Computed values

Calculations on substitutional arsenic on the aluminum site (As(Al)) in 2H-aluminum nitride (charge +1, spin 1/2, about Cs symmetry, nucleus: Al with 4 N at 1.88 to 1.90 Å, 8.01 Å from the atom with the most spin, mean of 2 alike) with PBEsol on HSE06 geometries (remark: this charge is never the stable one; rough, as it's sensitive to the k-mesh; the isotropic part lacks core polarization) yield an isotropic ²⁷Al HFCC of 7.97 MHz and a ²⁷Al anisotropic hyperfine constant b (A∥ = a + 2b) of 0.31 MHz. With PBEsol on HSE06 geometries, we obtain for F on O's site next to Zr on Al's site in α-Al2O3 [R-3c] (charge -1, spin 1/2, about C1 symmetry, nucleus: Al with 1 F at 1.73 Å and 5 O at 1.88 to 1.98 Å, 3.1 Å from the atom with the most spin) (remark: the isotropic part lacks core polarization) an isotropic ²⁷Al HFCC of 20.3 MHz and a ²⁷Al anisotropic hyperfine constant b (A∥ = a + 2b) of 3.25 MHz.